Calculated properties

Within optB86b-vdW on r2SCAN geometries, Ir dissolved in Ta2C (P-3m1, no. 164) (chemical-potential range limited by precipitation of the pure elements or by vacancies forming spontaneously, without other compounds as competing phases) (remark: the same calculation in r2SCAN missed its lab check; this route is in doubt) is found to have an equilibrium Ea for Ta-vacancy-assisted diffusion from the ground-state site, Ta-rich of 7.42 eV and an equilibrium Ea for Ta-vacancy-assisted diffusion from the ground-state site, C-rich of 6.42 eV. Y dissolved in TaSi2 (P6222, no. 180) (chemical-potential range limited by precipitation of the pure elements or by vacancies forming spontaneously, without other compounds as competing phases) was studied in RPBE on r2SCAN geometries (remark: the same calculation in r2SCAN missed its lab check; this route is in doubt), where its equilibrium Ea for Ta-vacancy-assisted diffusion from the ground-state site, Ta-rich equals 8.26 eV and its equilibrium Ea for Ta-vacancy-assisted diffusion from the ground-state site, Si-rich equals 6.93 eV. Within RPBE on r2SCAN geometries, dissolved Pt in Ta2N (P-31m) (rich limits set by the pure elements or spontaneous vacancies, ignoring other compounds) (remark: the same calculation in r2SCAN missed its lab check; this route is in doubt) is found to have an equilibrium Ea for Ta-vacancy-assisted diffusion from the ground-state site, Ta-rich of 5.20 eV and an equilibrium Ea for Ta-vacancy-assisted diffusion from the ground-state site, N-rich of 4.03 eV.